Computed values

Q: What does PBEsol give for cubic urania?
A: The energy of formation is -3.26 eV per atom.
Experimentally, it has a formation enthalpy of -1085 kJ/mol (uraninite, 298.15 K, combustion calorimetry).